Computed values

formula	symmetry	system	theory	remark	heat of formation [eV atom⁻¹]
sulvanite-type Cu₃NbTe₄	-	-	PET-OMAD-S (machine-learned potential)	-	-0.2
ScGaAl2N4	I-4	-	r2SCAN	doubtful: it includes the strain energy of another functional's geometry	-1.3
HfWNb2N4	P-6m2	-	PBEsol	-	-1.1
ordered Ga₀.₅Al₀.₅N	P4/mmm, tetragonal	-	LDA	-	-0.9
Li4SeS	R-3m	1 + 1 superlattice	PBE	-	-1.3
NaP₃	R-3m, rhombohedral	-	WC	-	0.3
Cd₂ZnGe	F-43m, cubic	-	PET-OMat-S (machine-learned potential)	-	0.2
HfWSi	P3m1	-	r2SCAN	-	0.1